DFT results

BaO6SrZr2 [Amm2], uniaxially strained by +1.2% along [001]
functional: r2SCAN
m_e*: 0.53 m₀

anatase HfO2 [I41/amd], biaxially strained by +1% in the (001) plane
functional: r2SCAN
m_e*: 0.60 m₀

wurtzite CSi, biaxially strained by -0.8% in the (10-10) plane
functional: PBE
m_e*: 0.36 m₀
measured: unstrained CSi (α, P63mc): electron mass 0.6 m_e (averaged effective mass)

Ag2CO3 [P21/m], -2.4% uniaxial strain along [010], other dimensions held
functional: WC
m_e*: 0.81 m₀

C2HfSi [P63mc]
functional: PBEsol
m_e*: 0.31 m₀

WO2Cl2 [Pmc21], -3% uniaxial strain along [100], other dimensions held
functional: LDA
remark: doubtful
m_e*: 0.64 m₀

BGa2InN4 [Pm]
functional: LAK
m_e*: 0.20 m₀

Al2O6PbTi [P4/mmm], with the lattice vectors of PbAl2HfO6
functional: r2SCAN
remark: doubtful
m_e*: 1.24 m₀